formula	case	method	remark	result
an isolated pair of neutral Fe and Cu atoms	lowest electronic state found, spin-unrestricted	scalar-relativistic PBE0	unlike r2SCAN's	net number of unpaired electrons at 0.5 Å 3
isolated neutral V–Tc atom pair	lowest electronic state found, spin-unrestricted	scalar-relativistic r2SCAN	-	net number of unpaired electrons at 0.25 Å 0.00; net number of unpaired electrons at 0.3 Å 2; net number of unpaired electrons at 0.35 Å 2; net number of unpaired electrons at 0.4 Å 2; net number of unpaired electrons at 0.6 Å 2; net number of unpaired electrons at 0.7 Å 0.00
isolated neutral Ba–Hf atom pair	lowest electronic state found, spin-unrestricted	scalar-relativistic CCSD(T)	unlike r2SCAN's	net number of unpaired electrons at 0.7 Å 2; net number of unpaired electrons at 2 Å 0.00; net number of unpaired electrons at 2.2 Å 0.00; net number of unpaired electrons at 2.4 Å 0.00; net number of unpaired electrons at 2.6 Å 0.00
isolated neutral Mn–Pd atom pair	lowest electronic state found, spin-unrestricted	scalar-relativistic r2SCAN	-	net number of unpaired electrons at 0.25 Å 3; net number of unpaired electrons at 0.3 Å 1; net number of unpaired electrons at 0.35 Å 3; net number of unpaired electrons at 0.4 Å 3; net number of unpaired electrons at 0.45 Å 3; net number of unpaired electrons at 0.5 Å 3